DFT results

compound  space group  functional  absorption of a small sphere in water (400 to 700 nm) [μm²/μm³]  absorption of a small sphere in water (700 to 1350 nm) [μm²/μm³]
hexagonal Ga3PtCa3Ge2  P-62m  r2SCAN  15  3.6
tetragonal Sn4In2PdSr2  I4/mmm  r2SCAN  15  4.5